Calculated properties

At the SevenNet-0 (machine-learned potential) level, AlTiTaO₆ (No. 102) shows a ΔEf of -2.98 eV/atom.
At the MACE-MPA-0 (machine-learned potential) level, GaAlB2N4 (P3m1) shows a ΔEf of -0.73 eV/atom.
According to r2SCAN, Sn₆SiGe₇ (No. 160) has a ΔEf of 0.09 eV/atom.
Experiment gives Ba2TiO4 (P21/c) a formation enthalpy of -2233.4 kJ/mol, or -3.3068 eV/atom (monoclinic, 298 K). According to optB88-vdW, beta-Ba₂TiO₄ (remark: doubtful: it includes the strain energy of another functional's geometry) has a ΔEf of -3.44 eV/atom.